DFT results

| crystal | symmetry | system | functional | result |
|---|---|---|---|---|
| (110) barium diazenide surface | C2/c | - | PBEsol | surface energy per unit area 0.61 J m-2 |
| oP10-chromium tetraboride | - | - | PBEsol+DMFT at 600 K with a fixed double counting, paramagnetic | paramagnetic DMFT band gap 0.0 eV; effective mass enhancement from dynamical mean-field theory 1.14; linear specific-heat coefficient γ (DMFT, per f.u.) 1.2 mJ/(mol K²); instantaneous on-site magnetic moment m_inst (DMFT) 1.78 μ_B; long-lived local magnetic moment (DMFT) 0.09 μ_B |
| (110) NiCoTi2 surface | P4/mmm | - | r2SCAN | surface energy per unit area 1.99 J m-2 |
| L12 Zn3Mn | Pm-3m | - | derived from the RPA on formation and cohesion (on r2SCAN's orbitals) | RPA formation energy of the compound per Zn atom -0.08 eV |
| SnCaSe2 | I41/amd | - | r2SCAN+rVV10 | formation energy -1.37 eV per atom |
| MnAgF6 | P-1 | - | derived from the RPA on the spins' coupling (on r2SCAN+U's orbitals) | energy gain of the best antiparallel spin arrangement over parallel alignment in the random phase approximation 6.6 meV per magnetic atom |
| WMnMg2O6 | R3 | - | r2SCAN+U | maximum local magnetic moment 4.10 μ_B; spontaneous magnetization 0.00 T; energy by which FM order is favored over the best competing order -3 meV per magnetic atom |
| Cu2ZnSiTe2Se2 | C2 | - | r2SCAN+rVV10 | mean atomic volume 23.4 Å3/atom |
| La3Rh2In3 | C2/m | - | r2SCAN | formation energy -0.79 eV per atom |
| CuNa2F4 | P21/c | double counting: following, bands: r2scan, kelvin: 600 | r2SCAN+DMFT at 600 K with no U on the anions, paramagnetic | largest PM-state long-lived site magnetic moment along one axis calculated with DMFT 0.86 μ_B; maximum root-mean-square z component of the instantaneous local moment in DMFT 0.93 μ_B |
| (210) SnTaTi2 surface | Fm-3m | - | r2SCAN | work function Φ 3.77 eV |
| (121) V2Nb4Si5 surface | Ibam | - | r2SCAN | surface energy per unit area 2.38 J m-2 |
| Ni15Fe4Li | P4/mmm | - | r2SCAN | net magnetization 1.12 μB per atom |
| (210) NiTiGe surface | Pnma | ISPIN = 1 | r2SCAN | surface energy per unit area 1.88 J m-2 |
| MnFeB3 | Cmcm | double counting: fixed, bands: pbesol, kelvin: 600 | PBEsol+DMFT at 600 K with a fixed double counting, paramagnetic | paramagnetic DMFT band gap 0.0 eV; largest PM-state long-lived site magnetic moment along one axis calculated with DMFT 1.72 μ_B; maximum root-mean-square z component of the instantaneous local moment in DMFT 2.47 μ_B |
| Al4Y2Sr6O15 | P2/c | - | G₀W₀@r2SCAN (with r2SCAN's spin-orbit coupling added) | calculated smallest direct gap from G0W0 with spin-orbit coupling 6.77 eV; calculated E_g,dir − E_g (G0W0+SOC) 0.00 eV |